Q: What does transition-state theory on r2SCAN+rVV10 give for the reaction [C4H9O3P]H* + HfCp(NMe2)3 → [C4H9O3P]Hf(C5H5)(NMe2)2* + HNMe2 (HfCp(NMe2)3 = (cyclopentadienyl)tris(dimethylamido)hafnium) at a full inhibitor layer of butylphosphonic acid (bound by BuPO3H2 + OH* → PC4H10O3* + H2O; 3.4 per nm²) on amorphous SiO2 with 4.1 OH per nm² (1.45 nm² cell, gas at 10 Pa) (remark: not checked against measurements; from a constrained structure, not a true saddle; one patch of a glass that a learned potential made; the slab has a lower form; the top may be a constrained point on the way into the layer; with estimated vibrations)?
A: The lg(r_net / s⁻¹) per site, competing pathways excluded, T = 150 °C is -2.9, the lg(r_net / s⁻¹) per site, competing pathways excluded, T = 250 °C is -3.3 and the lg(r_net / s⁻¹) per site, competing pathways excluded, T = 350 °C is -3.6.